First-principles data

Compound, Space group, Theory, Result
MgPdPtAg, Pmmm, r2SCAN meta-GGA, closest Mg–Pt contact distance 2.78 angstrom; closest Pd–Ag contact distance 2.78 angstrom
RbK2MgCl5, Immm, r2SCAN+rVV10, closest Mg–Cl contact distance 2.42 angstrom; closest K–Cl contact distance 3.04 angstrom; closest Rb–Cl contact distance 3.55 angstrom
FePt5Ag2, I4/mmm, r2SCAN meta-GGA, closest Fe–Pt contact distance 2.70 angstrom; Pt–Pt nearest-neighbor distance 2.70 angstrom; Ag–Ag nearest-neighbor distance 2.80 angstrom
HfRhIn5, P4/mmm, r2SCAN meta-GGA, closest Rh–In contact distance 2.73 angstrom; In–In nearest-neighbor distance 2.99 angstrom; closest Hf–In contact distance 3.12 angstrom